formula  symmetry  case  theory  remark  result
Ru2Ni  C2/m, No. 12  -  DFT (PBEsol)  -  smallest first-neighbour distance of ruthenium 2.529 Å; longest Ru bond length in the first coordination shell 2.661 Å
Nb2Ru4CuAl3  Amm2, No. 38  biaxially strained by +1.6% in the (010) plane  r2SCAN meta-GGA  doubtful  smallest first-neighbour distance of ruthenium 2.604 Å
RuCoNi  C2/m, No. 12  -  r2SCAN meta-GGA  -  smallest first-neighbour distance of ruthenium 2.551 Å; longest Ru bond length in the first coordination shell 2.669 Å
TiRu2IrO8  P2/m, No. 10  -  DFT (PBE)  -  smallest first-neighbour distance of ruthenium 1.962 Å; longest Ru bond length in the first coordination shell 1.999 Å
Ru3NiSi4  Pm, No. 6  -  DFT (PBEsol)  -  smallest first-neighbour distance of ruthenium 2.377 Å; longest Ru bond length in the first coordination shell 2.480 Å
Mo3Ru3Al5  Cm, No. 8  -  DFT (PBEsol)  -  smallest first-neighbour distance of ruthenium 2.498 Å; longest Ru bond length in the first coordination shell 2.837 Å
RuCo3NiSi10  Cm, No. 8  -  r2SCAN meta-GGA  -  smallest first-neighbour distance of ruthenium 2.410 Å; longest Ru bond length in the first coordination shell 2.441 Å